LAK on r²SCAN geometries gives a Ga atom (bonded to 4 O at 1.80 to 1.89 Å) in amorphous InGaZnO4 generated with a cooling rate of 3 K/ps (undefected host, quenched structure no. 8) (remark: such values missed their lab check; a learned potential made the glass; the sign means little, as η is near 1) a ⁷¹Ga quadrupole coupling constant (C_Q) of -14.7 MHz.